MACE-MPA-0 (machine-learned potential) gives BiSbS3 in R3m a ΔEf of 0.33 eV/atom. LDA predicts that TlKCl2 in P-3m1 has a ΔEf of -1.55 eV/atom. PBE gives zinc pyroarsenate (Zn2As2O7) in C2/m a ΔEf of -1.28 eV/atom. MACE-MPA-0 (machine-learned potential) gives RuHfSrBaO6 in F-43m a ΔEf of -2.72 eV/atom. PBE gives CsBC7 in Amm2 a ΔEf of -0.21 eV/atom. revPBE gives InGa5Sb6 in Cm (remark: doubtful: it includes the strain energy of another functional's geometry) a ΔEf of -0.13 eV/atom. As measured, PdS (P42/m) has a formation enthalpy of -18 kcal/mol (298 K). LAK predicts that PdS in P63/mmc has a ΔEf of -0.24 eV/atom. r2SCAN gives InScO3 in P63/mmc a ΔEf of -2.70 eV/atom. PBEsol gives CuZnO2 in P4/mmm a ΔEf of -0.92 eV/atom. PET-OMAD-S (machine-learned potential) predicts that Zn2Mg2Se3Te in Pm has a ΔEf of -0.85 eV/atom. PBE gives Mo3ZrN4 in P2/m a ΔEf of -0.66 eV/atom. PBE predicts that Zr2SrBaO6 in Amm2 (started as Amm2) has a ΔEf of -3.29 eV/atom. SevenNet-l3i5 (machine-learned potential) predicts that ordered Cs0.8K0.2F in C2/m has a ΔEf of -2.68 eV/atom. PBE gives NiTi2HfSi4 in Pm a ΔEf of -0.55 eV/atom. PBE+D3(BJ) predicts that Hf3Se2S4 in P-1 has a ΔEf of -1.58 eV/atom. Experiment gives FeVO4 (P-1) a formation enthalpy of -277.72 kcal/mol, or -2.0072 eV/atom (298 K). PBE gives FeVO4 in Cmcm a ΔEf of -1.85 eV/atom.